## Ca6IrCu5As6 in P-62m, (10-12) surface
r2SCAN meta-GGA results
surface formation energy: 1.03 J m-2